First-principles data

At the rev-vdW-DF2 level, the band of the Si-O stretch of OH bonded to Si (mixed with the motion of the slab's own bonds; the higher in wavenumber of 2 such; one mode per cell) at the reacting site before the step O-H* + O-HfCl3* → (O)2HfCl2* + HCl (earlier: HfCl4 binds at O-H and loses Cl as HCl) on amorphous SiO$_{2}$ surface model (OH coverage = 4.1 nm⁻²) (cell area 1.5 nm²) (remark: not checked against measurements; one small patch, and a learned potential made the glass) shows a surface-normal component of the infrared intensity per cell of 10 km/mol. At the PBEsol level, the band of the rock of NH2 bonded to N (mixed with the bend of NH bonded to Mo and N; one mode per cell) at the reacting site after the step N-MoF5* + N2H4 → N-MoF4(NHNH2)* + HF (earlier: MoF6 binds at N-H and loses F as HF; one surface proton had also moved) on β-Si3N4(0001) with 6.0 NH2 and 6.0 NH per nm² (1.5 nm² cell) (remark: not checked against measurements; the product may have lower forms; rough, from few k-points) shows an integrated IR absorption intensity per cell, summed over both in-plane polarisations of 2.5 km/mol. According to rev-vdW-DF2, the band of the rock of CH3 bonded to Si (mixed with the antisymmetric Si-C stretch of CH3 bonded to Si; the 2nd highest in wavenumber of 3 such; 2 modes per cell) at the reacting site after the step SiMe3(NMe2) → SiMe3* + NMe2* on bare m-HfO$_{2}$($\bar{1}$11) (cell area 1.3 nm²) (remark: not checked against measurements; the product may have lower forms) has a surface-normal component of the infrared intensity per cell of 0.7 km/mol. According to rev-vdW-DF2, the band of the scissor of NH2 bonded to Al (one mode per cell) at the reacting site after the step N-H* + Hf(NEtMe)4 → N-Hf(NEtMe)3* + HNEtMe on NH$_{2}$/H-terminated AlN(10$\bar{1}$0) (one NH$_{2}$ on each surface Al, one H on each surface N) (cell area 0.9 nm²) (remark: not checked against measurements; the product may have lower forms) has a surface-normal component of the infrared intensity per cell of 5.5 km/mol.